Computed values

PBEsol on HSE06 geometries predicts that the copper–strontium complex (Cu$_{i}$–Sr$_{Hf}$) in monoclinic hafnia (0 charge state, S = 1/2, symmetry close to C1) has a summed spin population Σρ(Cu) of 0.50 electrons, a summed spin population Σρ(Hf) of 0.00 electrons, a summed spin population Σρ(O) of 0.50 electrons and a summed spin population Σρ(Sr) of 0.00 electrons.